{"formula": "monoclinic Cs2LiTiF6", "sg": "C2/m", "xc": "HSE06 hybrid DFT", "calculated electronic band gap [eV]": 3.28}
{"formula": "BaMnSiSe4", "sg": "P21/m", "xc": "r2SCAN+rVV10", "calculated electronic band gap [eV]": 1.74}
{"formula": "hexagonal Ti3Ni3Rh", "sg": "P63/m", "xc": "r2SCAN meta-GGA", "calculated electronic band gap [eV]": 0.00}
{"formula": "cubic Tl2AgRhF6", "sg": "Fm-3m", "xc": "HSE06 hybrid DFT", "calculated electronic band gap [eV]": 3.25}
{"formula": "orthorhombic La2CuAs3O", "sg": "Pnma", "xc": "HSE06 hybrid DFT", "calculated electronic band gap [eV]": 0.00}
{"formula": "orthorhombic LiTl2CdCl5", "sg": "Cmc21", "xc": "r2SCAN+rVV10", "calculated electronic band gap [eV]": 3.20}
{"formula": "KCd4SbP2", "sg": "R-3m", "xc": "r2SCAN+rVV10", "calculated electronic band gap [eV]": 0.16}
{"formula": "C11H9NO4", "sg": "P21", "xc": "r2SCAN+rVV10", "calculated electronic band gap [eV]": 3.09}
{"formula": "ScZrFeRu", "sg": "F-43m", "xc": "r2SCAN meta-GGA", "calculated electronic band gap [eV]": 0.00}
{"formula": "Y2Cu3Au", "sg": "Imm2", "xc": "r2SCAN meta-GGA", "calculated electronic band gap [eV]": 0.00}
{"formula": "monoclinic C12H24Br2CaN6O7", "sg": "C2", "xc": "HSE06 hybrid DFT", "calculated electronic band gap [eV]": 5.65}
{"formula": "rhombohedral CaBi2FeO6", "sg": "R3", "xc": "HSE06 hybrid DFT", "calculated electronic band gap [eV]": 1.08}